Calculated properties

Crystal	Space group	System	Functional	Remark	Result
tetragonal LiBSnO4	I-4, no. 82	-	DFT (PBEsol)	without LO-TO splitting	top optical phonon 916 cm⁻¹
trigonal Al6P2AsSb3	P3m1, no. 156	-	HSE06 hybrid DFT	-	computed band gap 1.0 eV
ZrSn2S4Se2	Cm	+1.5% biaxial strain in the (010) plane	r2SCAN+D3(BJ)	-	energy relative to the unstrained cell 2.367 meV/atom; mean in-plane stress, positive in tension 1.004 GPa
Al6AsPS4	C2/m	-	PET-MAD-S 1.6 (machine-learned potential)	-	lowest optical phonon at the zone centre (negative if imaginary) 77.97 cm⁻¹